DFT results

Sr2PtAs2 in Cmc21; DFT-HSE06; theoretical minimum direct band gap 1.52 eV
Sc2PS in R-3m; DFT-r2SCAN; r2SCAN full-QHA average linear CTE at 300 K 11.0 10⁻⁶/K; degree of cancellation of the positive thermal expansivity contribution by negative-γ phonon modes at T = 300 K (r2SCAN meta-GGA) 0.00 %
Y2Rh in Fm-3m; DFT-r2SCAN; magnetization M 0.00 μ_B/atom
ordered ZnGe0.5Si0.5N2 in P21; DD-RSH-CAM with spin-orbit coupling; theoretical band gap 4.80 eV
RbScS2 in P63/mmc; DFT-HSE06; theoretical band gap 2.81 eV
Tl2Ti2O7 in P212121, gap: G0W0, wavelength: 248, period: 100, width: 30, height: 150; Meep, on r2SCAN with the gap of G0W0@r2SCAN; wire-grid polarizer extinction ratio at 248 nm 43.9 dB; transmittance of the wire-grid polariser at a wavelength of 248 nm 43 %
BiCuOSe (bismuth copper selenium oxide) in P4/nmm; DFT-r2SCAN; volumetric mass density 8.81 g/cm3; formation energy ΔEcp relative to the most competing phases -8 meV/atom; crystal binding energy relative to isolated atoms 3.61 eV/atom [experiment: density = 8.9 g/cm³ (298 K, theoretical density from cell)]
PbSiF6 (lead silicofluoride) in R-3m, (10-10) facet; r2SCAN+rVV10; surface energy σ 0.46 J/m2